Crystal & Case & Functional & Remark & Lower bound on the imaginary frequency of the transition state [1/cm] & ZPE correction to the transition-state energy, relative to the separated reactants [eV] \\
\hline
a-SiO2 (4.1 OH/nm²) & reaction O-H* + SiH3(NSi2H6) → O-SiH3* + disilazane, in-plane cell area 1.45 nm² & r2SCAN+rVV10 & one patch of a glass that a learned potential made; the slab has a lower form & 187 & -0.01 \\